Formula & System & Functional & Remark & Thermochemical onset at 0 K [eV] \\
\hline
the gas-phase dissociative ionization e⁻ + NbO(OMe) → Nb(OMe) + O⁺ + 2 e⁻ & - & B2GP-PLYP-D3(BJ)//ωB97X-D3(BJ) & not checked against measurements & 21.39 \\
gas-phase dissociative ionization e⁻ + GeMe2I2 → GeMe2I + I⁺ + 2 e⁻ & - & r2SCAN-D4//ωB97X-D3(BJ) & not checked against measurements & 13.22 \\
gas-phase ion-pair dissociation e⁻ + Ti(O)H$_{2}$ → TiH$_{2}$⁺ (rearranged) + O⁻ + e⁻ & - & PBE0-D3(BJ)//ωB97X-D3(BJ) & not checked against measurements & 12.20 \\
gas-phase ion-pair formation e⁻ + 1-C4H8 → allyl⁺ + CH3⁻ + e⁻ & parent molecule: 1-butene, allyl: allyl radical & r2SCAN-D4//ωB97X-D3(BJ) & not checked against measurements & 11.17 \\